We ran rev-vdW-DF2 on OH adsorbed on a (111) iridium surface already carrying 1.2 ethylcyclopentadienyl ligands per square nanometer (1.61 nm² cell) and found that its shortest O–Ir bond length between adsorbate and surface is 2.01 angstrom and its d_O–H of the adsorbed species is 0.98 angstrom.